DFT results

Within r2SCAN, GdPd3As2 (space group C2/m, #12) is found to have a mean Bader charge on gadolinium atoms of 1.70 e, a mean Bader charge on palladium atoms of -0.30 e and a mean Bader charge on arsenic atoms of -0.40 e.
Within r2SCAN, ZrVAg (space group P4/nmm, #129) is found to have a volume per atom of 18.1 A^3/atom.